According to DFT-r2SCAN, an O atom (bonded to 1 In, 1 Ga and 1 Zn; to 1 In, 1 Ga and 2 Zn without the defect; 3.37 Å from the defect) at interstitial H (charge -1; as a hydroxyl; nearest metals Ga at 2.5 Å, In at 2.6 Å, In at 2.9 Å, Ga at 2.9 Å and In at 3.0 Å) in low-density a-InGaZnO₄ model with ρ = 5.24 g·cm⁻³ (remark: such values missed their lab check; a learned potential made the glass; metals trap two of the electrons, and in HSE06 such forms are almost never as stable as charge +1; includes a lasting rearrangement of the glass) has a ¹⁷O quadrupole coupling C_Q (eQV_zz/h) of 3.98 MHz and a quadrupolar asymmetry parameter η_Q of 0.17.